Calculated properties

r2SCAN0 predicts that Al4B6O15 in R3 has a calculated least direct gap of 9.16 eV, a density of 2.85 g/cm³ and an energy above competing phases of -6 meV/atom.
r2SCAN+U predicts that ziesite (copper divanadate) has a calculated least direct gap of 2.25 eV.
HSE06 hybrid DFT predicts that CrAgRb2Cl6 in Fm-3m has a calculated least direct gap of 3.02 eV.
HSE06 hybrid DFT gives NaGaTe2 in I4/mcm a calculated least direct gap of 1.03 eV.
HSE06 hybrid DFT predicts that HgHS in P21/c has a calculated least direct gap of 2.52 eV.
HSE06 hybrid DFT gives GaZnON in Pmc2_1 a calculated least direct gap of 1.81 eV, a calculated band gap with spin-orbit coupling of 1.77 eV, a density of 5.83 g/cm³ and an energy above competing phases of 77 meV/atom.
HSE06 hybrid DFT predicts that BeCu2GeTe4 in I-4 has a calculated least direct gap of 1.03 eV.
HSE06 hybrid DFT gives Ba11C2N10 in P4_2/mnm a calculated least direct gap of 1.59 eV.
HSE06 hybrid DFT predicts that V2Si2O7 in P-1 has a calculated least direct gap of 3.25 eV.
r2SCAN+U predicts that VGa2O4 in P4_122 has a calculated least direct gap of 0.41 eV and a calculated band gap with spin-orbit coupling of 0.41 eV.
r2SCAN+U predicts that PbNiB2O6 in R-3 has a calculated least direct gap of 2.28 eV.
HSE06 hybrid DFT predicts that gallium monophosphide has a calculated least direct gap of 2.86 eV. Experiment gives it a smallest direct gap of 2.9 eV (0 K).